## Ge1 W2 (space group I4/mmm)
DFT (PBE) results
average DOS within approximately ±0.2 eV of the Fermi level: 0.839 states/eV per atom
⟨v$_F$⟩: 3.989 10⁵ m/s

## Ga3SbS4 (space group I4/mmm), -4.5% biaxial strain in the (001) plane
DFT (PBE) results
remark: doubtful
average DOS within approximately ±0.2 eV of the Fermi level: 0.411 states/eV per atom

## Ti (titanium) (space group Im$\bar{3}$m)
DFT (PBEsol) results
average DOS within approximately ±0.2 eV of the Fermi level: 2.006 states/eV per atom
⟨v$_F$⟩: 3.245 10⁵ m/s

## C6 Nb2 Sr1 Ta1 (space group Cm), -3.6% biaxial strain in the (010) plane, other dimensions held
DFT (PBE) results
average DOS within approximately ±0.2 eV of the Fermi level: 0.378 states/eV per atom
elastic strain energy: 37.61 meV per atom
average in-plane stress (σ$_{xx}$ + σ$_{yy}$)/2 (tensile > 0): -14.51 GPa

## Ir3 Ni2 Ru1 Si3 (space group P3m1), -1% uniaxial strain along [0001]
DFT (LDA) results
average DOS within approximately ±0.2 eV of the Fermi level: 0.688 states/eV per atom

## Nb4SiCN2 (space group C2/m)
DFT (PBE) results
average DOS within approximately ±0.2 eV of the Fermi level: 0.382 states/eV per atom

## Cr3 Mo1 N2 (space group Imm2)
DFT (PBEsol) results
average DOS within approximately ±0.2 eV of the Fermi level: 0.720 states/eV per atom

## Co1 Sb2 Te4, isolated sheet
DFT (PBEsol) results
average DOS within approximately ±0.2 eV of the Fermi level: 0.487 states/eV per atom
spin polarization near E$_F$: 53.15 %
maximum local spin moment: 0.900 Bohr magnetons

## Nb2 Pd1 Te6, isolated sheet
r2SCAN+rVV10 results
average DOS within approximately ±0.2 eV of the Fermi level: 0.268 states/eV per atom

## Ba1 O6 Ru2 Sr1 (space group Amm2), -0.75% biaxial strain in the (100) plane
DFT (PBE) results
average DOS within approximately ±0.2 eV of the Fermi level: 0.618 states/eV per atom
spin polarization near E$_F$: -8.61 %
maximum local spin moment: 0.276 Bohr magnetons
elastic strain energy: 1.446 meV per atom
average in-plane stress (σ$_{xx}$ + σ$_{yy}$)/2 (tensile > 0): -2.160 GPa

## Al1 Au2 (space group I4/mmm), on the lattice of ScAu2
DFT (PBE) results
average DOS within approximately ±0.2 eV of the Fermi level: 0.307 states/eV per atom
⟨v$_F$⟩: 10.39 10⁵ m/s

## TaZrN2 (space group P3m1), at 6 GPa
optB88-vdW results
average DOS within approximately ±0.2 eV of the Fermi level: 0.726 states/eV per atom
⟨v$_F$⟩: 2.887 10⁵ m/s

## ordered WGe$_{0.5}$Si$_{1.5}$ (space group Amm2)
BLYP results
remark: doubtful
average DOS within approximately ±0.2 eV of the Fermi level: 0.150 states/eV per atom

## Hf3CrN4 (space group C2/m), on the lattice of Ti3CrN4
optB86b-vdW results
average DOS within approximately ±0.2 eV of the Fermi level: 0.245 states/eV per atom
spin polarization near E$_F$: -49.73 %
maximum local spin moment: 0.901 Bohr magnetons

## Sb (antimony) (space group Pm$\bar{3}$m)
DFT (PBE) results
remark: doubtful
average DOS within approximately ±0.2 eV of the Fermi level: 0.498 states/eV per atom

## TiCoTe4 (space group P2/m)
BLYP results
average DOS within approximately ±0.2 eV of the Fermi level: 0.506 states/eV per atom

## Sn (space group Fm-3m), +1.2% uniaxial strain along [111]
DFT (PBEsol) results
average DOS within approximately ±0.2 eV of the Fermi level: 0.531 states/eV per atom
⟨v$_F$⟩: 15.02 10⁵ m/s

## Co1 Fe2 Mn1 (space group P3m1)
r2SCAN+rVV10 results
average DOS within approximately ±0.2 eV of the Fermi level: 1.288 states/eV per atom
⟨v$_F$⟩: 2.812 10⁵ m/s

## Al4 Co1 (space group C2/m), at 10 GPa
DFT (r2SCAN) results
average DOS within approximately ±0.2 eV of the Fermi level: 0.345 states/eV per atom

## Ag1 Cu1 In1 Pd1 (space group P3m1)
DFT (r2SCAN) results
average DOS within approximately ±0.2 eV of the Fermi level: 0.320 states/eV per atom
⟨v$_F$⟩: 8.837 10⁵ m/s

## Bi1 Li1 (space group P4/mmm), at 1 GPa
DFT (PBE) results
remark: doubtful
average DOS within approximately ±0.2 eV of the Fermi level: 0.314 states/eV per atom

## Ge2 Pd2 Sr1 (space group I4/mmm)
DFT (PBE) results
average DOS within approximately ±0.2 eV of the Fermi level: 0.565 states/eV per atom

## ZrTi3Si4 (space group Pm), -0.5% biaxial strain in the (001) plane
DFT (PBE) results
average DOS within approximately ±0.2 eV of the Fermi level: 0.316 states/eV per atom

## As1 Ba1 P1 Sn2 (space group P4mm), at 6 GPa
rSCAN results
remark: doubtful
average DOS within approximately ±0.2 eV of the Fermi level: 0.366 states/eV per atom